Simulation summary

Q: What does rev-vdW-DF2 give for CInScTi2 (P4/mmm)?
A: The V/N is 16.1 Å³/atom.

Task: estimate the DFT-HSE06 result for As4Ga3In4P3 (R3m) (ε_[0001] = -1.5%, uniaxial).
Answer: calculated min. direct gap 0.761 eV, E(ε) − E(0) 2.183 meV per atom and stress along the uniaxial loading direction (positive for tension) -1.865 GPa

Q: What does DFT-PBEsol give for AlTa2W2 (I4/mmm) (in the unit cell of Ta2W2Cu)?
A: The DOS within ~0.2 eV of EF is 0.835 states/eV per atom.

Task: estimate the r2SCAN+rVV10 result for Ir4Ni (I4/m).
Answer: DOS within ~0.4 eV of EF 1.131 states/eV per atom

Task: estimate the DFT-HSE06 result for Cd4Hg2SSe4Te (Cm).
Answer: orientationally averaged effective hole mass (harmonic average) 0.181 m0 and mixing enthalpy with respect to P3m1 HgCd2SSe2 and P3m1 HgCd2TeSe2 1.376 meV per atom

Task: estimate the MACE-MPA-0 (machine-learned potential) result for Sr2TiGeO6 (Fm-3m).
Answer: G_VRH 111.4 GPa, VRH-averaged elastic modulus E 273.5 GPa, Voigt-Reuss-Hill Poisson ratio ν_VRH 0.228, isotropic aggregate VP 7.559 km s⁻¹, transverse elastic wave velocity in the polycrystal 4.487 km s⁻¹ and Debye temperature (elastic) 650.5 K

Q: What does PET-OMAD-S (machine-learned potential) give for AlCuGaZr (Pmmm)?
A: The formation enthalpy is -0.46 eV/atom.

Q: What does DFT-PBEsol give for PtSSi (Pca2_1)?
A: The bulk modulus B0 is 165 GPa.